DFT results

[r2SCAN+rVV10] slab model of the orthorhombic Pca21 HfO2 (110) surface (free-standing, 8 cation layers), c as the polar axis, uptake of 5 H2O per surface in a 36 Å² cell (remark: not checked against measurements; some molecules are loosely bound and turn easily; sensitive to the arrangement of H): effective coordination number in cation layer 7 (counted from the face with the higher vacuum level) = 6.6, effective coordination number in cation layer 8 (counted from the face with the higher vacuum level) = 6.8
[r2SCAN+rVV10] slab model of the orthorhombic Pca21 ZrO2 (011) surface (free-standing, 8 cation layers), P along c, adsorption of 1 NH2⁻ on the P+ surface and 1 H⁺ on the P− surface per 38 Å² (remark: not checked against measurements): effective coordination number in cation layer 7 (counted from the polarization's positive face) = 6.8, effective coordination number in cation layer 8 (counted from the polarization's positive face) = 5.3
[r2SCAN+rVV10] slab model of the orthorhombic Pca21 Hf0.5Zr0.5O2 (100) surface (free-standing, 8 cation layers), polar c axis, layer-by-layer Hf/Zr ordering, 2 adsorbed H2O per face per 26 Å² surface unit cell (remark: not checked against measurements): effective coordination number in cation layer 7 (counted from the polarization's positive face) = 6.7, effective coordination number in cation layer 8 (counted from the polarization's positive face) = 6.5
[r2SCAN+rVV10] a free-standing (11-20) film of 16 cation layers cut from wurtzite (P63mc) AlN, bare (remark: not checked against measurements): effective coordination number in cation layer 7 (counted from the surface, mean of both faces) = 4.0, effective coordination number in cation layer 8 (counted from the surface, mean of both faces) = 4.0